DFT results

crystal; system; theory; remark; result
amorphous Ga-Zn oxide (Ga:Zn = 1:5); "Zn atom (bonded to 4 O; 2.59 Å from the defect) at an O vacancy with one H 2.1 Å away (charge -1; as H on metal; the missing O was bonded to 1 Ga and 2 Zn; the metals nearest to the vacant site are Ga at 1.4 Å, Zn at 1.7 Å, Zn at 1.7 Å, Zn at 2.9 Å and Ga at 3.2 Å)"; LAK on r2SCAN geometries; "such values missed their lab check; a learned potential made the glass; metals trap two of the electrons, and in HSE06 such forms are almost never as stable as charge +1"; C_Q (e²qQ/h) of ⁶⁷Zn -17.2 MHz
amorphous In-Zn-O with In:Zn = 1:3; "Zn atom (bonded to 4 O; 3.69 Å from the defect) at an O vacancy holding one H (charge +1; as H on metal; the missing O was bonded to 4 Zn; nearest metals Zn at 1.9 Å, Zn at 2.0 Å, Zn at 2.0 Å, Zn at 3.0 Å and Zn at 3.5 Å)"; r2SCAN; "such values missed their lab check; a learned potential made the glass; the sign means little, as η is near 1"; "C_Q (e²qQ/h) of ⁶⁷Zn 27.1 MHz; EFG asymmetry parameter η 0.94"
amorphous In-Zn-O with In:Zn = 2:1; "Zn atom (bonded to 5 O; 3.34 Å from the defect) at an O vacancy (charge 0; the missing O was bonded to 3 In; nearest metals In at 1.7 Å, In at 2.3 Å, In at 2.5 Å, In at 3.0 Å and In at 3.2 Å)"; LAK on r2SCAN geometries; "such values missed their lab check; a learned potential made the glass; the structure isn't a minimum in HSE06; the sign means little, as η is near 1"; C_Q (e²qQ/h) of ⁶⁷Zn 20.4 MHz
amorphous multicomponent oxide with In, Ga and Zn cations in a mole ratio of 1:3:2; "Zn atom (bonded to 4 O; 2.67 Å from the defect) at interstitial H (charge +1; as a hydroxyl; nearest metals Ga at 2.4 Å, In at 2.5 Å, In at 2.5 Å, Zn at 2.7 Å and Ga at 2.9 Å)"; LAK on r2SCAN geometries; "such values missed their lab check; a learned potential made the glass"; C_Q (e²qQ/h) of ⁶⁷Zn 20.4 MHz